Computed values

One F atom captured by the V monovacancy in VN in P6̄m2 (fluorine with 2 V and 4 N in its coordination shell) was studied in RPBE on rescaled r²SCAN geometries (remark: not checked against measurements), where its ZPE-uncorrected E_bind(F_i–vacancy) with attraction taken as positive equals 2.36 eV and its energy released when the vacancy captures an interstitial F atom (positive if exothermic, with r²SCAN zero-point correction) equals 2.38 eV.